Q: What does DFT-r2SCAN give for tetragonal TlHg₃Ba (space group #119)?
A: The net magnetization is 0.00 μB/atom.

Task: estimate the DFT-HSE06 result for rhombohedral CsAsF₆ (space group #148).
Answer: net magnetization 0.00 μB/atom

Task: estimate the DFT-r2SCAN result for tetragonal GaCuLi₂P₂ (space group #122).
Answer: net magnetization 0.00 μB/atom

Q: What does DFT-r2SCAN give for tetragonal Fe₂Mn₂ThSi₄ (space group #99)?
A: The net magnetization is 0.00 μB/atom.